Fe$_{12}$PtPd$_{3}$ [Im$\bar{3}$m], neutral Pd-on-Fe antisite, calculated in a cell of 32 atoms by r2SCAN -> density of states within about 0.4 eV of the Fermi level 0.840 states/eV per atom, spin polarisation near the Fermi level -71.15 %, net spin moment of the cell 71.53 μB, largest spin moment on one atom 3.118 μB
zircon scandium orthovanadate by r2SCAN -> elastic constant C33 316.5 GPa, elastic constant C44 32.91 GPa, Poisson's ratio (Hill average) 0.356, longitudinal speed of sound in a polycrystal 7.885 km/s, transverse speed of sound in a polycrystal 3.724 km/s, elastic Debye temperature 547.9 K